Relaxed structures from a DFT study of these cases:
- an S vacancy with added F near the interface of amorphous HfO2 on monolayer WS2
- an S vacancy near the interface of amorphous HfO2 on monolayer WS2

They can include metastable forms and reference structures, such as a clean host or a free molecule. Learned potentials proposed many of the starting structures, and made any amorphous part.

A periodic cell (FH8Hf46O96S31W16, charge -3), relaxed in r2SCAN+rVV10:
198
Lattice="12.6808 0 0 0 10.9819 0 0 0 19.6542" pbc="T T T"
S 4.537 1.438 1.397
S 6.172 4.203 1.437
S 2.968 9.64 1.437
S 1.382 1.403 1.461
S 10.906 1.437 1.509
S 9.325 4.131 1.506
S 12.512 4.15 1.499
S 2.983 4.187 1.475
S 1.396 6.913 1.479
S 7.722 6.923 1.472
S 10.906 6.893 1.471
S 4.554 6.961 1.525
S 9.314 9.692 1.517
S 12.498 9.669 1.476
S 7.603 1.356 1.619
S 6.139 9.821 1.646
W 4.642 3.245 2.942
W 3.021 0.464 2.951
W 1.438 3.223 3.044
W 6.155 6 3.049
W 9.307 5.987 3.038
W 12.506 5.994 3.045
W 1.405 8.74 3.037
W 10.921 8.733 3.024
W 9.346 0.532 3.08
W 12.493 0.505 3.054
W 7.692 3.28 3.055
W 10.924 3.251 3.08
W 2.98 5.998 3.051
W 7.735 8.711 3.064
W 4.525 8.782 3.077
W 5.804 0.692 3.287
S 1.484 1.378 4.57
S 3.077 4.1 4.583
S 6.119 4.137 4.622
S 9.304 4.17 4.618
S 12.541 4.165 4.611
S 1.409 6.91 4.619
S 4.562 6.922 4.611
S 7.734 6.893 4.622
S 10.897 6.901 4.582
S 9.324 9.635 4.569
S 12.505 9.637 4.585
S 2.983 9.709 4.632
S 7.723 1.44 4.658
S 10.908 1.423 4.662
S 6.154 9.646 4.664
F 5.061 1.095 5.172
H 8.96 10.117 6.648
H 11.433 7.451 6.747
H 8.927 3.39 7.129
O 2.472 2.082 7.288
H 6.261 5.453 7.347
O 11.887 10.689 7.317
O 11.998 2.603 7.428
O 12.166 7.525 7.379
O 9.128 10.738 7.372
Hf 10.673 1.205 7.481
O 1.548 4.766 7.644
O 6.656 6.308 7.581
O 3.615 6.611 7.66
O 5.295 3.875 7.823
O 8.883 2.844 7.937
O 4.279 9.781 7.856
O 1.882 9.77 8.007
Hf 3.081 0.525 8.312
O 5.129 1.094 8.321
Hf 3.555 4.716 8.256
Hf 1.004 2.858 8.377
O 10.989 4.996 8.381
Hf 12.63 9.295 8.42
O 7.533 8.957 8.512
Hf 6.556 2.588 8.644
Hf 0.075 5.834 8.574
Hf 3.231 8.21 8.659
Hf 5.954 10.206 8.846
O 1.28 7.497 9.113
O 7.471 0.671 9.257
O 1.012 1.111 9.326
Hf 7.163 7.025 9.277
O 10.396 0.749 9.418
O 9.08 6.428 9.443
O 10.681 8.847 9.444
Hf 9.073 10.057 9.401
O 2.96 3.208 9.617
O 7.435 4.419 9.585
Hf 9.568 4.395 9.614
O 5.264 8.068 9.605
O 0.587 4.269 9.953
O 3.657 5.57 10.161
O 3.142 0.183 10.33
O 0.422 9.695 10.39
O 5.932 2.537 10.531
O 12.144 6.548 10.462
O 11.094 3.199 10.597
O 3.035 8.296 10.802
O 5.771 10.558 10.791
O 8.411 8.533 10.879
O 8.531 2.654 11.018
Hf 10.176 7.354 10.959
O 6.474 6.225 11.129
Hf 1.149 0.521 11.208
Hf 0.85 7.923 11.204
Hf 10.28 1.563 11.307
Hf 4.589 6.954 11.324
O 8.846 10.924 11.327
Hf 7.076 1.064 11.434
Hf 2.882 4.027 11.443
O 10.213 5.338 11.403
Hf 6.811 4.158 11.568
Hf 12.155 4.685 11.65
Hf 4.012 10.175 11.857
O 1.469 5.484 11.989
O 1.76 2.311 12.112
O 12.012 0.764 12.203
O 11.607 8.258 12.155
O 4.839 4.271 12.276
O 5.218 8.599 12.507
O 2.061 10.252 12.52
Hf 8.227 9.292 12.785
O 8.168 4.677 13.049
O 9.253 7.392 13.018
O 4.525 0.599 13.077
O 6.827 2.435 13.053
O 1.487 7.904 13.068
O 3.726 6.563 13.166
O 7.114 10.881 13.208
O 9.779 1.703 13.3
O 12.28 3.598 13.385
O 9.924 9.833 13.538
O 2.745 4.05 13.693
O 12.166 6.169 13.687
Hf 1.76 6.092 14.023
Hf 11.15 0.374 14.149
Hf 11.028 7.95 14.095
Hf 1.299 2.611 14.159
O 5.999 5.963 14.192
Hf 8.505 3.015 14.304
Hf 8.032 6.288 14.415
Hf 5.008 7.761 14.361
O 7.166 8.315 14.421
Hf 1.592 9.465 14.416
Hf 5.877 0.882 14.486
Hf 4.611 4.487 14.454
O 12.231 9.601 14.561
O 1.691 0.558 14.684
O 3.54 9.106 14.882
O 4.753 2.51 15.118
Hf 11.538 4.789 15.201
O 9.974 6.172 15.161
O 0.917 4.581 15.349
O 12.411 1.776 15.352
O 1.33 7.55 15.412
O 10.162 3.276 15.468
O 7.784 4.532 15.519
O 3.415 5.848 15.491
O 7.504 1.786 15.564
O 5.684 10.296 15.72
O 10.162 0.542 15.818
O 9.915 8.703 15.891
O 2.231 2.613 16.116
O 5.223 7.789 16.377
O 11.963 6.554 16.451
O 7.839 6.919 16.493
O 5.272 4.515 16.573
Hf 1.262 0.737 16.734
Hf 7.063 8.867 16.668
O 1.625 9.688 16.671
Hf 3.895 9.531 16.899
Hf 11.191 2.094 17.058
Hf 4.207 2.491 17.093
Hf 10.148 7.118 17.148
O 8.068 10.52 17.128
O 11.798 4.095 17.173
O 3.323 0.552 17.294
Hf 1.201 4.002 17.322
Hf 0.808 7.747 17.289
O 12.052 0.13 17.4
Hf 7.197 5.057 17.359
Hf 10.235 10.191 17.383
Hf 3.793 6.011 17.47
Hf 7.707 1.53 17.552
O 3.037 7.925 17.804
O 5.767 1.627 17.886
O 1.606 5.941 17.855
O 11.57 8.482 17.948
O 0.513 2.223 18.009
O 3.228 4.027 18.03
O 7.87 3.418 18.102
O 9.729 1.242 18.198
O 9.142 5.664 18.245
O 5.643 9.34 18.195
O 8.903 8.52 18.263
O 5.658 6.047 18.502
H 9.489 4.962 18.813
H 5.827 9.896 18.969
H 8.793 8.407 19.217
H 5.764 6.586 19.299

A periodic cell (FH8Hf46O96S31W16, charge -3), relaxed in r2SCAN+rVV10:
198
Lattice="12.6808 0 0 0 10.9819 0 0 0 19.6542" pbc="T T T"
S 4.614 1.531 1.32
S 1.456 1.541 1.405
S 3.083 9.728 1.395
S 12.613 9.76 1.428
S 7.785 1.506 1.528
S 11.007 1.547 1.48
S 9.421 4.248 1.502
S 12.63 4.261 1.484
S 1.528 6.987 1.472
S 7.822 7.018 1.473
S 11.02 6.978 1.459
S 4.669 7.06 1.544
S 9.435 9.778 1.47
S 3.212 4.246 1.604
S 6.201 4.259 1.572
S 6.27 9.922 1.58
W 3.069 0.613 2.861
W 9.452 0.605 3.037
W 12.601 0.606 3.006
W 1.529 3.321 3.042
W 9.413 6.099 3.039
W 12.626 6.095 3.04
W 1.513 8.841 3.001
W 7.859 8.836 3.041
W 11.039 8.835 2.989
W 4.646 8.912 3.042
W 6.072 0.859 3.116
W 4.754 3.106 3.137
W 7.848 3.359 3.082
W 11.028 3.363 3.062
W 3.1 6.138 3.097
W 6.262 6.158 3.085
S 1.575 1.479 4.537
S 9.46 9.734 4.544
S 12.62 9.746 4.547
S 11.015 1.507 4.616
S 3.161 4.215 4.643
S 9.439 4.281 4.629
S 12.639 4.265 4.607
S 1.507 7.042 4.629
S 7.86 7.041 4.636
S 11.015 7.015 4.561
S 4.68 7.093 4.63
S 3.09 9.869 4.558
S 6.242 9.879 4.601
S 7.888 1.532 4.657
S 6.278 4.308 4.66
F 5.164 1.799 4.853
H 11.458 7.402 6.728
H 8.919 10.084 6.652
H 8.895 3.362 7.136
O 2.422 1.991 7.277
H 6.265 5.431 7.311
O 11.852 10.636 7.324
O 11.98 2.556 7.442
O 12.158 7.471 7.398
O 9.086 10.71 7.37
Hf 10.649 1.165 7.469
O 6.629 6.289 7.576
O 3.584 6.587 7.605
O 1.513 4.715 7.653
O 5.276 3.837 7.798
O 8.85 2.816 7.943
O 4.25 9.721 7.874
O 1.857 9.704 8.022
Hf 3.536 4.695 8.203
Hf 3.04 0.454 8.325
O 5.1 1.044 8.288
Hf 0.995 2.803 8.38
O 10.988 4.933 8.419
Hf 12.605 9.248 8.437
O 7.495 8.929 8.514
Hf 6.522 2.557 8.641
Hf 0.059 5.792 8.588
Hf 3.217 8.137 8.688
Hf 5.92 10.171 8.86
O 1.264 7.44 9.138
O 7.435 0.642 9.26
O 0.991 1.061 9.339
Hf 7.127 6.997 9.278
O 10.364 0.725 9.407
O 9.049 6.386 9.44
O 10.646 8.816 9.445
Hf 9.041 10.029 9.4
O 2.963 3.169 9.568
O 7.392 4.387 9.583
Hf 9.527 4.355 9.63
O 5.223 8.006 9.624
O 0.646 4.217 10.027
O 3.576 5.575 10.098
O 3.116 0.124 10.337
O 0.398 9.639 10.403
O 5.89 2.506 10.525
O 12.097 6.505 10.457
O 11.079 3.172 10.603
O 3.008 8.232 10.849
O 5.744 10.528 10.802
O 8.377 8.506 10.873
O 8.506 2.629 11.01
Hf 10.135 7.321 10.96
O 6.461 6.202 11.131
Hf 1.115 0.466 11.224
Hf 0.824 7.856 11.225
Hf 10.254 1.533 11.303
O 8.816 10.897 11.322
Hf 7.045 1.042 11.433
Hf 2.742 4.017 11.364
O 10.168 5.303 11.417
Hf 4.551 6.845 11.366
Hf 6.749 4.138 11.558
Hf 12.107 4.665 11.668
Hf 3.981 10.1 11.854
O 1.415 5.536 11.987
O 1.713 2.277 12.097
O 11.974 0.724 12.204
O 4.757 4.367 12.202
O 11.565 8.214 12.156
O 5.214 8.541 12.49
O 2.037 10.219 12.536
Hf 8.182 9.267 12.781
O 6.76 2.427 13.038
O 8.11 4.655 13.041
O 9.208 7.365 13.015
O 4.482 0.523 13.089
O 1.425 7.89 13.098
O 3.678 6.569 13.232
O 7.089 10.872 13.211
O 9.739 1.679 13.293
O 12.244 3.572 13.384
O 9.881 9.804 13.536
O 2.687 4.036 13.647
O 12.116 6.138 13.697
Hf 1.709 6.073 14.041
Hf 10.982 7.927 14.094
Hf 11.104 0.347 14.155
Hf 1.263 2.587 14.154
O 5.949 5.951 14.198
Hf 8.459 2.994 14.29
Hf 4.544 4.484 14.438
Hf 7.988 6.26 14.413
Hf 4.994 7.774 14.371
O 7.141 8.295 14.429
Hf 1.55 9.442 14.432
Hf 5.825 0.852 14.485
O 12.185 9.577 14.567
O 1.65 0.535 14.686
O 3.497 9.078 14.894
O 4.704 2.498 15.091
Hf 11.489 4.763 15.211
O 9.93 6.152 15.163
O 12.369 1.751 15.346
O 0.866 4.547 15.349
O 1.289 7.524 15.435
O 7.468 1.759 15.542
O 10.114 3.25 15.461
O 7.742 4.505 15.514
O 3.328 5.758 15.524
O 5.649 10.244 15.703
O 10.117 0.515 15.823
O 9.869 8.683 15.899
O 2.195 2.593 16.11
O 5.181 7.75 16.39
O 11.918 6.524 16.466
O 7.793 6.889 16.493
O 5.226 4.485 16.569
Hf 1.227 0.714 16.735
Hf 7.028 8.84 16.678
O 1.584 9.664 16.686
Hf 3.853 9.498 16.912
Hf 11.154 2.065 17.056
Hf 4.169 2.476 17.08
Hf 10.101 7.095 17.148
O 8.03 10.495 17.135
O 11.753 4.065 17.177
O 3.289 0.528 17.282
Hf 1.161 3.977 17.323
Hf 0.763 7.719 17.308
O 12.013 0.104 17.398
Hf 7.148 5.03 17.357
Hf 10.195 10.165 17.398
Hf 7.679 1.511 17.528
Hf 3.745 5.971 17.485
O 5.737 1.587 17.835
O 2.994 7.891 17.814
O 1.555 5.911 17.875
O 0.475 2.196 18.004
O 3.18 3.99 18.048
O 11.521 8.461 17.955
O 7.825 3.395 18.103
O 9.695 1.218 18.2
O 9.095 5.643 18.244
O 5.604 9.32 18.196
O 8.847 8.491 18.267
O 5.609 5.99 18.521
H 9.445 4.944 18.814
H 5.803 9.889 18.959
H 8.707 8.308 19.207
H 5.696 6.508 19.336

A periodic cell (FH8Hf46O96S31W16, charge +1), relaxed in HSE06+D3(BJ):
198
Lattice="12.6808 0 0 0 10.9819 0 0 0 19.6542" pbc="T T T"
S 1.274 1.332 1.519
S 7.605 1.334 1.513
S 4.433 1.36 1.519
S 2.873 4.113 1.535
S 6 4.115 1.51
S 9.203 4.085 1.531
S 12.386 4.087 1.531
S 1.286 6.847 1.531
S 10.792 6.832 1.515
S 7.604 6.852 1.524
S 2.85 9.616 1.516
S 6.041 9.613 1.535
S 12.383 9.595 1.517
S 10.792 1.35 1.553
S 4.428 6.871 1.555
S 9.201 9.605 1.556
W 2.851 0.445 3.058
W 6.022 0.447 3.056
W 9.187 0.448 3.091
W 12.382 0.428 3.093
W 1.297 3.167 3.087
W 4.443 3.192 3.053
W 7.588 3.177 3.059
W 10.794 3.187 3.09
W 2.862 5.934 3.099
W 6.024 5.937 3.082
W 9.191 5.93 3.065
W 12.382 5.926 3.074
W 1.284 8.678 3.077
W 4.443 8.713 3.087
W 7.601 8.675 3.086
W 10.805 8.664 3.064
F 4.444 1.36 4.29
S 1.294 1.34 4.633
S 7.572 1.364 4.628
S 10.777 1.353 4.635
S 2.888 4.078 4.638
S 6.011 4.087 4.616
S 9.18 4.099 4.617
S 12.389 4.103 4.63
S 1.279 6.848 4.638
S 7.613 6.844 4.629
S 10.778 6.832 4.609
S 4.451 6.87 4.638
S 2.863 9.625 4.632
S 6.02 9.627 4.641
S 9.209 9.566 4.6
S 12.382 9.569 4.619
H 9.066 10.116 6.716
H 11.192 7.435 7.078
O 2.472 2.028 7.207
H 9.042 3.422 7.17
O 12.062 2.576 7.318
O 11.872 10.661 7.262
O 12.103 7.524 7.367
O 9.138 10.816 7.366
H 6.298 5.444 7.479
Hf 10.724 1.209 7.593
O 1.597 4.779 7.614
O 6.729 6.31 7.562
O 3.626 6.64 7.645
O 5.323 3.906 7.805
O 4.297 9.811 7.827
O 8.961 2.817 7.92
O 1.893 9.79 7.954
Hf 3.082 0.532 8.326
O 5.161 1.109 8.259
Hf 1.043 2.87 8.334
Hf 3.594 4.754 8.308
O 10.996 5.018 8.341
Hf 12.638 9.297 8.416
O 7.554 9.001 8.495
Hf 0.096 5.832 8.579
Hf 3.239 8.243 8.642
Hf 6.575 2.608 8.684
Hf 5.965 10.232 8.863
O 1.277 7.538 9.059
O 7.487 0.694 9.268
O 1.046 1.135 9.303
Hf 7.198 7.07 9.275
O 9.097 6.441 9.449
O 10.691 8.849 9.413
Hf 9.091 10.069 9.431
O 10.473 0.717 9.476
O 2.956 3.222 9.586
O 7.484 4.387 9.577
Hf 9.609 4.418 9.623
O 5.289 8.1 9.581
O 0.55 4.267 9.883
O 3.713 5.549 10.189
O 3.159 0.185 10.329
O 0.435 9.722 10.362
O 5.942 2.554 10.545
O 12.197 6.556 10.462
O 11.099 3.202 10.598
O 3.05 8.293 10.761
O 5.782 10.58 10.793
O 8.446 8.55 10.868
Hf 10.214 7.359 10.954
O 8.546 2.655 11.054
O 6.487 6.228 11.088
Hf 1.166 0.539 11.199
Hf 0.876 7.96 11.188
Hf 4.614 6.991 11.309
O 8.869 10.938 11.335
Hf 10.3 1.582 11.354
O 10.262 5.353 11.388
Hf 7.096 1.078 11.45
Hf 2.967 3.989 11.474
Hf 6.854 4.171 11.579
Hf 12.202 4.678 11.644
Hf 4.036 10.209 11.875
O 1.524 5.404 11.976
O 1.804 2.309 12.108
O 11.639 8.273 12.138
O 12.045 0.78 12.22
O 4.901 4.252 12.313
O 5.215 8.611 12.504
O 2.07 10.249 12.495
Hf 8.276 9.312 12.782
O 9.286 7.412 13.009
O 1.528 7.886 13.037
O 4.556 0.655 13.055
O 6.869 2.446 13.068
O 8.197 4.698 13.065
O 3.776 6.547 13.155
O 7.136 10.883 13.196
O 9.818 1.711 13.33
O 12.32 3.594 13.38
O 9.966 9.844 13.547
O 2.804 4.03 13.698
O 12.207 6.165 13.668
Hf 1.802 6.078 13.994
Hf 11.071 7.959 14.069
Hf 11.196 0.375 14.159
Hf 1.341 2.608 14.155
O 6.041 5.974 14.225
Hf 8.555 3.042 14.306
Hf 5.034 7.757 14.347
Hf 8.075 6.309 14.424
O 7.197 8.335 14.411
Hf 1.622 9.458 14.391
Hf 5.913 0.92 14.456
Hf 4.658 4.488 14.46
O 12.27 9.601 14.555
O 1.723 0.551 14.685
O 3.577 9.115 14.85
O 4.814 2.528 15.165
Hf 11.588 4.8 15.186
O 10.021 6.203 15.155
O 0.962 4.567 15.332
O 12.463 1.775 15.369
O 1.381 7.544 15.382
O 10.206 3.296 15.478
O 7.843 4.56 15.546
O 3.455 5.84 15.49
O 7.541 1.813 15.557
O 5.725 10.329 15.686
O 10.207 0.557 15.838
O 9.979 8.729 15.906
O 2.289 2.602 16.125
O 12.014 6.541 16.446
O 5.255 7.828 16.381
O 7.867 6.974 16.512
O 5.308 4.532 16.632
Hf 7.077 8.934 16.586
Hf 1.305 0.734 16.73
O 1.67 9.682 16.655
Hf 3.905 9.52 16.859
Hf 11.246 2.104 17.053
Hf 4.256 2.467 17.12
Hf 10.208 7.131 17.132
O 11.856 4.091 17.175
O 8.099 10.533 17.206
O 3.358 0.546 17.329
Hf 1.25 3.994 17.301
Hf 0.858 7.731 17.253
O 12.092 0.148 17.443
Hf 7.217 5.1 17.352
Hf 10.29 10.196 17.37
Hf 7.769 1.578 17.519
Hf 3.823 5.995 17.459
O 3.085 7.925 17.829
O 1.663 5.927 17.874
O 5.824 1.579 17.957
O 0.582 2.228 18.036
O 11.663 8.466 17.958
O 3.274 4.003 18.076
O 9.759 1.311 18.216
O 7.817 3.461 18.179
O 5.661 9.483 18.161
O 9.195 5.677 18.256
O 9.05 8.535 18.31
H 5.844 10.381 18.468
H 9.572 4.865 18.602
O 5.683 6.132 18.556
H 5.844 6.988 18.958
H 8.973 8.377 19.25

A periodic cell (FH8Hf46O96S31W16, net moment 1 μB), relaxed in HSE06+D3(BJ):
198
Lattice="12.6808 0 0 0 10.9819 0 0 0 19.6542" pbc="T T T"
S 7.697 1.334 1.444
S 1.323 1.307 1.539
S 10.85 1.327 1.535
S 6.009 4.062 1.533
S 9.24 4.056 1.525
S 12.423 4.066 1.528
S 1.323 6.826 1.54
S 7.636 6.786 1.518
S 10.83 6.799 1.512
S 6.07 9.493 1.482
S 2.891 9.605 1.546
S 9.248 9.558 1.537
S 12.431 9.566 1.519
S 4.477 1.32 1.558
S 2.905 4.073 1.558
S 4.456 6.828 1.569
W 6.142 0.36 2.944
W 7.626 3.139 3.048
W 2.886 0.439 3.106
W 9.235 0.421 3.053
W 12.413 0.4 3.091
W 1.315 3.147 3.098
W 4.452 3.144 3.101
W 10.83 3.158 3.081
W 2.889 5.904 3.109
W 6.056 5.889 3.09
W 9.228 5.892 3.062
W 12.415 5.901 3.076
W 7.64 8.619 3.059
W 10.844 8.632 3.056
W 1.323 8.656 3.09
W 4.48 8.673 3.093
F 4.173 1.501 4.431
S 1.291 1.319 4.647
S 7.595 1.31 4.583
S 10.796 1.322 4.624
S 6.056 4.036 4.628
S 9.213 4.06 4.609
S 12.407 4.081 4.633
S 1.307 6.824 4.645
S 4.487 6.831 4.643
S 7.65 6.808 4.623
S 10.808 6.805 4.605
S 9.238 9.54 4.572
S 12.41 9.543 4.619
S 2.91 9.593 4.65
S 6.071 9.61 4.605
S 2.894 4.072 4.658
H 9.024 10.12 6.685
H 11.249 7.453 6.979
O 2.465 2.055 7.238
H 8.996 3.422 7.151
O 12.038 2.588 7.345
O 11.877 10.677 7.273
O 12.122 7.538 7.37
O 9.135 10.794 7.359
H 6.279 5.455 7.465
Hf 10.704 1.21 7.557
O 1.58 4.787 7.629
O 6.708 6.317 7.572
O 3.615 6.643 7.662
O 5.311 3.914 7.819
O 4.289 9.819 7.838
O 8.927 2.834 7.917
O 1.888 9.801 7.97
Hf 3.077 0.545 8.328
O 5.154 1.119 8.268
Hf 1.023 2.879 8.348
Hf 3.578 4.755 8.309
O 10.99 5.028 8.349
Hf 12.635 9.309 8.419
O 7.543 9.001 8.502
Hf 0.086 5.846 8.58
Hf 3.233 8.251 8.648
Hf 6.569 2.619 8.676
Hf 5.96 10.24 8.858
O 1.272 7.545 9.073
O 7.48 0.699 9.263
O 1.037 1.143 9.315
Hf 7.186 7.071 9.277
O 9.089 6.45 9.45
O 10.688 8.86 9.421
Hf 9.084 10.074 9.419
O 10.446 0.737 9.452
O 2.948 3.233 9.604
O 7.473 4.405 9.582
Hf 9.598 4.426 9.619
O 5.28 8.104 9.588
O 0.544 4.281 9.897
O 3.703 5.559 10.195
O 3.154 0.199 10.334
O 0.43 9.731 10.371
O 5.94 2.562 10.543
O 12.187 6.566 10.466
O 11.092 3.213 10.599
O 3.044 8.306 10.769
O 5.777 10.587 10.791
O 8.44 8.557 10.87
O 8.54 2.663 11.043
Hf 10.205 7.369 10.953
O 6.478 6.238 11.098
Hf 1.163 0.548 11.204
Hf 0.868 7.968 11.192
Hf 10.293 1.587 11.337
Hf 4.606 7 11.313
O 8.863 10.944 11.327
Hf 7.091 1.085 11.443
O 10.251 5.362 11.389
Hf 2.956 4.006 11.48
Hf 6.844 4.178 11.579
Hf 12.191 4.691 11.646
Hf 4.032 10.218 11.874
O 1.512 5.424 11.984
O 1.798 2.319 12.117
O 11.631 8.281 12.139
O 12.036 0.791 12.21
O 4.893 4.259 12.317
O 5.212 8.622 12.506
O 2.068 10.259 12.501
Hf 8.268 9.321 12.78
O 9.28 7.421 13.01
O 1.52 7.899 13.043
O 4.551 0.662 13.056
O 6.866 2.453 13.063
O 8.19 4.706 13.061
O 3.77 6.56 13.161
O 7.133 10.894 13.192
O 9.811 1.723 13.317
O 12.314 3.608 13.383
O 9.959 9.856 13.539
O 2.794 4.046 13.704
O 12.199 6.179 13.675
Hf 1.794 6.092 14.001
Hf 11.188 0.389 14.149
Hf 11.061 7.971 14.07
Hf 1.333 2.622 14.158
O 6.033 5.987 14.223
Hf 8.547 3.049 14.304
Hf 8.067 6.317 14.422
Hf 5.033 7.775 14.351
O 7.193 8.343 14.41
Hf 1.613 9.47 14.395
Hf 5.91 0.928 14.457
Hf 4.649 4.504 14.467
O 12.261 9.615 14.548
O 1.716 0.562 14.685
O 3.565 9.119 14.853
O 4.803 2.536 15.16
Hf 11.579 4.812 15.191
O 10.013 6.211 15.155
O 0.953 4.582 15.338
O 12.454 1.786 15.362
O 1.36 7.557 15.388
O 10.2 3.305 15.472
O 7.832 4.567 15.538
O 3.444 5.856 15.495
O 7.534 1.825 15.559
O 5.718 10.327 15.667
O 10.2 0.568 15.825
O 9.973 8.736 15.894
O 2.277 2.615 16.124
O 5.248 7.837 16.385
O 12 6.548 16.459
O 7.86 6.977 16.502
O 5.299 4.543 16.62
Hf 7.07 8.938 16.599
Hf 1.296 0.745 16.729
O 1.657 9.694 16.656
Hf 3.896 9.53 16.861
Hf 11.238 2.113 17.049
Hf 4.245 2.48 17.118
Hf 10.192 7.144 17.134
O 11.846 4.098 17.173
O 8.091 10.551 17.175
O 3.35 0.557 17.316
Hf 1.24 4.005 17.307
Hf 0.843 7.744 17.261
O 12.082 0.156 17.428
Hf 7.213 5.107 17.351
Hf 10.276 10.21 17.36
Hf 7.76 1.587 17.526
Hf 3.813 6.009 17.466
O 3.071 7.936 17.823
O 5.812 1.588 17.942
O 1.651 5.941 17.871
O 0.569 2.235 18.027
O 11.636 8.483 17.952
O 3.263 4.018 18.065
O 5.647 9.521 18.144
O 9.755 1.309 18.202
O 7.821 3.468 18.162
O 9.182 5.686 18.247
O 9.005 8.55 18.279
O 5.676 6.11 18.544
H 5.817 10.419 18.459
H 9.552 4.899 18.652
H 5.839 6.875 19.099
H 8.918 8.456 19.229

A periodic cell (FH8Hf46O96S31W16, charge -1), relaxed in HSE06+D3(BJ):
198
Lattice="12.6808 0 0 0 10.9819 0 0 0 19.6542" pbc="T T T"
S 7.748 1.316 1.413
S 4.5 1.31 1.521
S 10.899 1.316 1.524
S 6.037 4.026 1.545
S 9.294 4.047 1.506
S 12.476 4.056 1.525
S 1.372 6.821 1.545
S 7.669 6.761 1.514
S 10.877 6.786 1.508
S 6.111 9.472 1.469
S 9.297 9.537 1.524
S 12.484 9.554 1.52
S 1.381 1.292 1.558
S 2.961 4.041 1.581
S 4.5 6.804 1.571
S 2.943 9.605 1.563
W 6.161 0.376 2.887
W 9.276 0.407 3.03
W 7.688 3.108 3.019
W 7.682 8.605 3.042
W 10.891 8.62 3.048
W 2.962 0.449 3.135
W 12.448 0.386 3.09
W 1.351 3.137 3.107
W 4.497 3.07 3.131
W 10.875 3.149 3.07
W 2.934 5.894 3.111
W 6.093 5.86 3.093
W 9.271 5.875 3.053
W 12.461 5.889 3.074
W 1.37 8.651 3.097
W 4.538 8.651 3.083
S 1.317 1.305 4.647
S 7.608 1.288 4.552
S 10.821 1.312 4.615
F 4.056 1.552 4.593
S 6.12 3.989 4.627
S 9.253 4.04 4.592
S 12.442 4.072 4.632
S 1.351 6.815 4.646
S 4.535 6.815 4.642
S 7.69 6.794 4.613
S 10.848 6.793 4.596
S 9.274 9.53 4.556
S 12.452 9.533 4.619
S 6.112 9.637 4.574
S 2.937 4.062 4.658
S 2.976 9.576 4.655
H 8.996 10.122 6.662
H 11.314 7.466 6.878
H 8.952 3.421 7.134
O 2.456 2.083 7.27
O 11.871 10.689 7.282
O 12.01 2.598 7.371
H 6.26 5.464 7.444
O 12.136 7.548 7.369
O 9.123 10.776 7.355
Hf 10.681 1.213 7.522
O 1.558 4.792 7.642
O 6.689 6.322 7.578
O 3.601 6.641 7.676
O 5.296 3.918 7.832
O 4.276 9.824 7.848
O 8.893 2.849 7.913
O 1.877 9.809 7.982
Hf 3.066 0.555 8.328
O 5.141 1.125 8.275
Hf 3.558 4.751 8.305
Hf 0.999 2.886 8.361
O 10.98 5.036 8.357
Hf 12.626 9.319 8.417
O 7.529 9 8.509
Hf 0.073 5.858 8.58
Hf 3.221 8.255 8.65
Hf 6.559 2.626 8.668
Hf 5.949 10.245 8.854
O 1.262 7.55 9.087
O 7.469 0.7 9.26
O 1.021 1.147 9.323
Hf 7.171 7.069 9.278
O 10.416 0.753 9.431
O 10.68 8.867 9.427
Hf 9.074 10.077 9.408
O 9.076 6.455 9.451
O 2.934 3.242 9.622
O 7.458 4.417 9.587
Hf 9.584 4.43 9.616
O 5.267 8.104 9.591
O 0.533 4.291 9.909
O 3.688 5.566 10.199
O 3.144 0.209 10.336
O 0.419 9.737 10.376
O 5.933 2.565 10.541
O 12.172 6.574 10.47
O 11.079 3.221 10.602
O 3.034 8.316 10.773
O 5.766 10.59 10.789
O 8.429 8.561 10.873
O 8.529 2.666 11.036
Hf 10.192 7.375 10.952
O 6.466 6.243 11.106
Hf 1.155 0.555 11.208
Hf 0.854 7.975 11.195
Hf 10.281 1.589 11.323
Hf 4.594 7.004 11.313
O 8.852 10.948 11.322
Hf 7.081 1.089 11.438
O 10.236 5.368 11.389
Hf 2.943 4.019 11.485
Hf 6.831 4.181 11.579
Hf 12.176 4.7 11.648
Hf 4.021 10.222 11.872
O 1.497 5.436 11.992
O 1.786 2.325 12.124
O 11.619 8.287 12.142
O 12.022 0.797 12.203
O 4.88 4.261 12.32
O 5.201 8.628 12.508
O 2.059 10.264 12.504
Hf 8.255 9.324 12.78
O 9.269 7.425 13.011
O 1.509 7.906 13.047
O 4.542 0.662 13.058
O 6.856 2.454 13.061
O 8.179 4.707 13.059
O 3.757 6.566 13.161
O 7.122 10.899 13.19
O 9.799 1.729 13.307
O 12.302 3.618 13.386
O 9.946 9.862 13.535
O 2.781 4.056 13.71
O 12.185 6.188 13.681
Hf 1.782 6.101 14.007
Hf 11.174 0.398 14.143
Hf 11.046 7.978 14.073
Hf 1.321 2.631 14.161
O 6.021 5.993 14.219
Hf 8.534 3.05 14.305
Hf 8.055 6.32 14.421
Hf 5.023 7.781 14.354
O 7.182 8.345 14.409
Hf 1.6 9.476 14.399
Hf 5.9 0.929 14.461
Hf 4.637 4.511 14.472
O 12.248 9.625 14.541
O 1.704 0.568 14.684
O 3.55 9.119 14.856
O 4.788 2.537 15.157
Hf 11.566 4.818 15.196
O 10.002 6.215 15.156
O 0.941 4.591 15.343
O 12.44 1.792 15.356
O 1.337 7.565 15.392
O 10.189 3.309 15.466
O 7.817 4.57 15.532
O 3.433 5.87 15.495
O 7.522 1.827 15.561
O 5.705 10.323 15.661
O 10.187 0.572 15.816
O 9.963 8.737 15.887
O 2.261 2.622 16.124
O 5.236 7.839 16.385
O 11.985 6.549 16.472
O 7.85 6.975 16.496
O 5.287 4.549 16.605
Hf 7.058 8.934 16.613
Hf 1.284 0.751 16.728
O 1.642 9.699 16.656
Hf 3.885 9.535 16.863
Hf 11.226 2.115 17.047
Hf 4.232 2.486 17.117
Hf 10.177 7.15 17.138
O 11.832 4.1 17.172
O 8.079 10.556 17.155
O 3.339 0.562 17.304
Hf 1.226 4.01 17.313
Hf 0.829 7.751 17.269
O 12.07 0.158 17.414
Hf 7.207 5.107 17.353
Hf 10.261 10.216 17.358
Hf 7.746 1.585 17.536
Hf 3.803 6.016 17.471
O 3.054 7.941 17.815
O 5.798 1.597 17.929
O 1.637 5.948 17.866
O 11.614 8.495 17.947
O 0.551 2.237 18.02
O 7.825 3.467 18.146
O 3.249 4.028 18.054
O 5.631 9.522 18.138
O 9.747 1.299 18.191
O 9.167 5.69 18.24
O 8.973 8.558 18.264
O 5.669 6.089 18.529
H 5.801 10.401 18.499
H 9.529 4.933 18.706
H 5.815 6.734 19.224
H 8.887 8.496 19.219
